## α-cristobalite SiO2(101) with 4.9 single silanols per nm², band of the Si-O stretch of O bonded to Si and Ta (mixed with the motion of the slab's own bonds; one mode per cell) at the reacting site before the step Ta-O-H* + HfCl4 → Ta-O-HfCl3* + HCl (earlier: TaCl5 binds at O-H and loses Cl as HCl, then H2O replaces the grafted group's Cl with OH, releasing HCl (four times)), 1.6 nm² cell
DFT (PBEsol) results
remark: not checked against measurements; rough, from few k-points
infrared intensity (per cell, summed over both in-plane directions): 150 km/mol

## loss of one H atom from adsorbed CH3C to the Hf/N-terminated HfN(100) surface, leaving CH2C* and H*
r²SCAN+rVV10//rev-vdW-DF2 results
remark: not checked against measurements
reaction energy (each species adsorbed separately): -0.37 eV

## bare (10-10) surface of AlN, etch step (*F)(*NH)AlF2 → the surface without it + AlF3(g) (AlF3 leaving; once the site has reacted with 3 HF), simulation cell of 0.93 nm²
rev-vdW-DF2//r²SCAN+rVV10 results
remark: not checked against measurements
desorption energy of the gaseous product: 3.72 eV

## aminated m-HfO2(001) (3.8 μ-NH2 nm⁻², 3.8 μ-OH nm⁻²), F atom (in F5W; bonded to W; accepting an H bond from N, accepting an H bond from O; one of 4 alike) of reacted WF6 (split into F5H2NW (with NH2 from the slab, on Hf and O) and F (on Hf)), surface coverage 0.95 nm⁻²
HSE06 ΔSCF on r²SCAN+rVV10 geometries results
remark: not checked against measurements; the surface is metastable, as it has a lower form; other products may be lower
core-level F 1s binding-energy shift (relative to F bonded to W in gaseous WF6): -3.69 eV